F6IrMg (P312) was studied in r2SCAN, where its field gradient Vzz (Ir) equals 46.1 ×10²¹ V/m² and its field gradient's asymmetry (Ir) equals 0.00. Within r2SCAN, Pd3Au (Pmmn) is found to have a field gradient Vzz (Au) of -1.01 ×10²¹ V/m², a field gradient's asymmetry (Au) of 0.96, a quadrupole coupling size (Au) of 13.4 MHz and a highest NQR line (Au) of 7.65 MHz. A Sn vacancy (V_Sn) in BaGaHSn (P3m1) was studied in DD-RSH-CAM, where its transition level above valence band (0/-1) equals 0.35 eV, its transition level below conduction band (0/-1) equals 0.47 eV, its transition level above valence band (-1/-2) equals 0.46 eV and its transition level below conduction band (-1/-2) equals 0.36 eV. A Si interstitial (Si_i) in lanthanum disilicate (P1) (in the growth regime where the defect forms most readily) was studied in r2SCAN with HSE06 band edges (remark: further charges may be stable), where its formation energy with Fermi level in mid gap equals 1.46 eV. Within r2SCAN+rVV10 with HSE06 band edges, I4/mmm Cs2HgO2(110) on Cmc21 Bi2GeO5(100) (remark: this method missed its lab check) is found to have a conduction offset (film less substrate) of 0.49 eV. Within r2SCAN, Mg2MoIr5B2 (P4/mbm) is found to have a field gradient's asymmetry (B) of 0.48 and a quadrupole coupling size (B) of 0.196 MHz. Within r2SCAN+rVV10 with HSE06 band edges, I-42d ZnSnAs2(101) on I-42d AgGaSe2(101) (remark: this method missed its lab check) is found to have a valence offset (film less substrate) of 0.49 eV and a conduction offset (film less substrate) of -0.26 eV. Within r2SCAN + spin-orbit coupling, MnPdSc2 (P4/mmm) is found to have a magnetic anisotropy constant of -0.22 MJ/m³ and a magnetic anisotropy energy of -0.10 meV per magnetic atom.